Calculated properties

crystal, symmetry, case, functional, remark, result
hexagonal Os, #194, "Au replacing Os at the I_2 fault, (0001) plane,", RPBE on r2SCAN geometries, not checked against measurements; the reference site may not be converged, "segregation energy (on the site nearest the fault plane, negative if bound) -0.753 eV"
hexagonal NbN (niobium nitride), #187, Fe replacing N (Fe_N), r2SCAN meta-GGA, -, Bader charge of Fe -0.55 e; magnetic moment of Fe 1.42 μB; relaxation volume 10.5 Å³; shortest Fe-Nb distance 2.34 Å; shortest Fe-N distance 2.92 Å
cubic NiSi2 (nickel silicide), #225, "Co diffusing by the vacancy mechanism, begun from Co on an Si site and an Si vacancy, lowest pair configuration with Co relocated to an Ni site", r2SCAN meta-GGA, not checked against measurements; the host rearranges differently round the pair and the lone vacancy, solute-vacancy binding energy (positive if they attract) 0.77 eV
O2/amorphous HfO2 adsorption system with a bare substrate, -, "molecular adsorbate, areal density 0.84 nm⁻²", rev-vdW-DF2//r2SCAN+rVV10, "not checked against measurements; one small patch, and a learned potential made the glass", adsorption energy (negative if bound) -0.29 eV
hydroxylated α-Al2O3(0001) surface with 15.3 bridging OH groups per nm², -, "surface Al atom (bonded to 5 O; 1.4 Å below the adsorbate-free surface's top heavy atom) beside intact adsorbed WOCl4, surface coverage 0.73 nm⁻²", PBEsol ΔSCF on r2SCAN+rVV10 geometries, "its lab check passed, but had no case like this; its calibration, in a metal, may not carry over; a bond of the surface opens", "core-level Al 2p3/2 binding energy (from the vacuum level of the adsorbate-free surface, calibrated to one measured line) 77.74 eV"
F interstitial in 4:2:3 (In:Ga:Zn) amorphous In-Ga-Zn oxide, -, mean across sites, HSE06 + transition-state theory with r2SCAN prefactors, a learned potential made the glass; not checked against measurements; a lower hop is often missed; one hop doesn't show how mobile it is, "log10 of the lowest-barrier hop's rate per second (charge -1, F moves to another place, at 100 °C) -4.0; log10 of the lowest-barrier hop's rate per second (charge -1, F moves to another place, at 250 °C) 0.9; log10 of the lowest-barrier hop's rate per second (charge -1, F moves to another place, at 400 °C) 3.6"
Rh(CH2CHCH2)3/Rh(100), -, -, RPBE//rev-vdW-DF2, the same calculation in rev-vdW-DF2 missed its lab check; a bond is so stretched that an adsorbate may be little more than its pieces, "adsorption energy (negative if bound) -1.49 eV; formation energy (against Rh(s), CH4(g) and H2(g)) 10.01 eV"
"MFM capacitor at 0 V (ferroelectric: Pca21 Hf0.5Zr0.5O2 (111), both electrodes: Ir (111))", -, "6 cation planes thick, ordered alloy, fcc Ir strained to fit the film, abrupt single-domain model, polarization counted from cubic fluorite, with 1 O added for each outermost cation at its top interface", r2SCAN+rVV10, "not checked against measurements; such voltages were far off in lab checks, mostly with the wrong sign", "built-in voltage (top electron barrier minus bottom, at zero displacement field) 0.95 V"
first transition state (TS1) for HF2⁻ attack on Si(OSiH3)F2-OSiH3 (a cluster representing SiO2) leading to Si–O bond rupture in water, -, "no further explicit waters, etchant at 1 mol/L, associative path; at this point: Si-F forms", B3LYP-D4/C-PCM, -, Si-O distance (bond to the leaving group) 1.608 Å; magnitude of the imaginary frequency 95 cm-1; Si-F distance (forming bond) 2.418 Å; angle between the forming bond and the bond to the leaving group 79 degrees
"Si(SiH3)3-Br + OH⁻ (Si-Br cleavage in water, cluster model of halogen-etched Si)", -, "3 more waters included explicitly, 1 mol dm⁻³ etchant, proceeds directly with no adduct", DLPNO-CCSD(T)/CBS//B3LYP-D4 plus ωB97M-V/SMD solvation, "this method missed its lab check; rough, as its top isn't a saddle", "Gibbs energy barrier at 25 °C (largest rise from the reactants or any minimum reached first) 35.5 kJ/mol; log10 of the Eyring rate per bond in s⁻¹ (25 °C, 1 mol/L of etchant) 6.6"
beta-Ga2O3, -, "P replacing O (P_O), -1 charged defect at the triply coordinated O position with two Ga neighbors on tetrahedral sites, P shifts off-site during optimization", r2SCAN + T-matrix, not checked against measurements; the defect's scattering is probably a little low; a charged defect's resonance can depend on the cell's size, "lowest resonant phonon-scattering frequency (sharp or broad, from the scattering phase shifts) 2.7 THz"
Al(111) (clean surface), -, "C atom (bonded to 3 H and N; C-N 1.45 Å; one of 4 alike) of intact adsorbed Sn(NMe2)4, surface coverage 0.91 nm⁻²", RPBE ΔSCF on r2SCAN+rVV10 geometries, "not checked against measurements; partly dissociated, with a bond stretched by over 18%; at best metastable, as a reacted form is lower; the hole is probably overscreened in this small cell; a charge-transfer final state, so the main line may lie higher", "core-level C 1s binding-energy shift (relative to C bonded to 3 H and N in gaseous Sn(NMe2)4, after adding the adsorbate-free surface's work function) -1.19 eV"
Ti substituting for W at the coincidence interface of tetragonal WSi2(110) with Ti-terminated TiN(111), -, "one solute atom per 0.71 nm², matched at 4:9 surface cells, rotated by 0.2°, TiN strained by 1.2% and 0.4%", DFT (PBEsol), "the same calculation in r2SCAN missed its lab check; an idealized interface, with no sites tried inside the TiN; the conductor would break within itself first", Rice-Wang change in the work of separation per solute atom (negative if embrittling) (solute on the TiN fracture surface) 2.49 eV
bixbyite Y2O3, -, "Zn replacing Y (Zn_Y), Y site, CN = 6 (O), d_avg = 2.28 Å, M = 3 μB (q = +2), 2 μB (q = +1), metastable at q = +2", HISS, the same atoms are lower as another defect; the host itself traps this carrier about as well; this method missed its lab check, transition level above valence band (+2/+1) 0.46 eV; transition level below conduction band (+2/+1) 5.96 eV
reaction OH* → H* + O* on Ni-terminated δ-Ni2Si(100) (axes b < a < c) precovered with 13.4 Si per nm², -, simulation cell of 1.05 nm² in the surface plane, harmonic transition-state theory on RPBE//rev-vdW-DF2, "the surface itself rearranges; the barrier may be too high, as the path starts above the reactants' lowest state", "log10 of the forward rate constant in s⁻¹ (200 °C) 1.0; log10 of the forward rate constant in s⁻¹ (300 °C) 3.0; log10 of the forward rate constant in s⁻¹ (400 °C) 4.4; log10 of the backward rate constant in s⁻¹ (300 °C, per site at unit coverages) -1.2"
W(110) (clean), -, "band of the Hf-Cl stretch of Cl bonded to Hf (one mode per cell) at the reacting site after the step HfCl4 → HfCl3* + Cl*, lateral cell size 1.1 nm²", DFT (PBEsol), not checked against measurements; the product may have lower forms, "infrared intensity (per cell, field normal to the surface) 20 km/mol"